Calculated properties

At the DFT-PBEsol level, tetragonal sodium lanthanum titanium oxide (NaLaTi2O6) (I-42m) (remark: without LO-TO splitting) shows a highest phonon wavenumber at q = 0 (without LO–TO splitting) of 818 1/cm.